| Crystal | Symmetry | System | Method | Remark | Relative energy vs. FM start [meV per V atom] |
|---|---|---|---|---|---|
| VAg<sub>8</sub> | I4/mmm, No. 139 | (001)-layered antiferromagnetic order | DFT (r2SCAN) | doubtful: it includes the strain energy of another functional's geometry | 40.65 |
| pyrochlore Lu2V2O7 | Fd-3m | no spin | r2SCAN+rVV10 | doubtful: it includes the strain energy of another functional's geometry | 480.4 |
| HfVPt<sub>2</sub>Se<sub>8</sub> | P2/m, No. 10 | (001)-layered antiferromagnetic order | HSE06+D3(BJ) | doubtful: it includes the strain energy of another functional's geometry | -7.33 |
| vanadium diselenide | P-3m1, No. 164 | (10-10)-layered antiferromagnetic order | MS-PBEl | doubtful: it includes the strain energy of another functional's geometry | 21.13 |
| VPt2S6 | R-3 | spins alternating (10-11) planes | r2SCAN+rVV10 | doubtful: the cells may differ in a second way, such as a distortion that only some of them made, so their differences needn't come from the stated change | -44.76 |
| HfZrVTe<sub>6</sub> | Cm, No. 8 | (110)-layered antiferromagnetic order | rVV10 | doubtful | 16.85 |
| SnVF<sub>5</sub> | Immm, No. 71 | (001)-layered antiferromagnetic order | LDA+U | doubtful: it includes the strain energy of another functional's geometry | 2.29 |
| Zr<sub>2</sub>VAl<sub>3</sub> | R-3m, No. 166 | (0001)-layered antiferromagnetic order | r2SCAN+SOC | doubtful: it includes the strain energy of another functional's geometry | -340.8 |
| W2VS4Se2 | P3m1 | spins alternating (10-10) planes | r2SCAN+D3(BJ) | doubtful: it includes the strain energy of another functional's geometry | 100.4 |
| Ba<sub>3</sub>V<sub>2</sub>O<sub>7</sub> | I4/mmm, No. 139 | NM calculation | DFT (LDA) | doubtful: it includes the strain energy of another functional's geometry | -37.25 |
| CsVSe<sub>2</sub> | C2/c, No. 15 | (010)-layered antiferromagnetic order | DFT (r2SCAN) | doubtful: it includes the strain energy of another functional's geometry | -4.71 |
| PbVO<sub>3</sub> | P2<sub>1</sub>/m, No. 11 | NM calculation | TM | doubtful: it includes the strain energy of another functional's geometry | 394.8 |
| MgVO3 | R-3 | no spin | DFT (r2SCAN) | doubtful | 320.8 |
| Ca2VO4 | Pbam | no spin | rMS-RPBEl | doubtful: it includes the strain energy of another functional's geometry | 621.1 |
| ordered VSe<sub>1.75</sub>S<sub>0.25</sub> | P3m1, No. 156 | NM calculation | HSE06+D3(BJ) | doubtful: it includes the strain energy of another functional's geometry | 329.6 |
| 1T-vanadium ditelluride | - | NM calculation | DFT (PBEsol) | doubtful: it includes the strain energy of another functional's geometry | 40.74 |
| VSSe | Cm | no spin | MS0 | doubtful: it includes the strain energy of another functional's geometry | 181.3 |
| K2VBr6 | Fm-3m | no spin | vdW-DF-cx | doubtful: it includes the strain energy of another functional's geometry | 210.1 |
| MgV<sub>2</sub>O<sub>4</sub> | Cmcm, No. 63 | NM calculation | BEEF-vdW | doubtful: it includes the strain energy of another functional's geometry | 216.2 |
| In<sub>2</sub>VF<sub>6</sub> | C2/m, No. 12 | (001)-layered antiferromagnetic order | DFT (r2SCAN) | doubtful: it includes the strain energy of another functional's geometry | -32.67 |
| InZnVF6 | P312 | no spin | DFT (PBEsol) | - | 930.7 |
| ZrVSi<sub>2</sub>O<sub>7</sub> | C2, No. 5 | (001)-layered antiferromagnetic order | mBEEF | doubtful: it includes the strain energy of another functional's geometry | -0.60 |
| V<sub>3</sub>GaO<sub>8</sub> | Cm, No. 8 | NM calculation | DFT (PBEsol) | - | 59.14 |
| Sr2VNbO6 | C2/m | spins alternating (001) planes | DFT (PBEsol) | doubtful | -61.38 |
| Cs2KVBr6 | Fm-3m | no spin | WC | - | 827.8 |
| VPt<sub>2</sub>S<sub>2</sub>Se<sub>4</sub> | P3m1, No. 156 | NM calculation | DFT (LDA) | doubtful: it includes the strain energy of another functional's geometry | 105.7 |
| W<sub>3</sub>VS<sub>7</sub>Te | P3m1, No. 156 | (10-10)-layered antiferromagnetic order | r2SCAN+D3(BJ) | doubtful: it includes the strain energy of another functional's geometry | 66.89 |
| ordered VSnS<sub>1.5</sub>Se<sub>2.5</sub> | P3m1, No. 156 | NM calculation | r2SCAN+D3(BJ) | doubtful: it includes the strain energy of another functional's geometry | 342.8 |
| SnV<sub>2</sub>S<sub>6</sub> | C2/m, No. 12 | (010)-layered antiferromagnetic order | DFT (LDA) | doubtful: it includes the strain energy of another functional's geometry | 23.42 |
| HfZrVS<sub>6</sub> | Cm, No. 8 | NM calculation | DFT (LDA) | doubtful: it includes the strain energy of another functional's geometry | -29.90 |
| VTeS | P2/m | spins alternating (010) planes | HISS | doubtful: it includes the strain energy of another functional's geometry | 40.45 |
| Cs2NaVClF5 | I4mm | no spin | DFT (r2SCAN) | doubtful: it includes the strain energy of another functional's geometry | 1798 |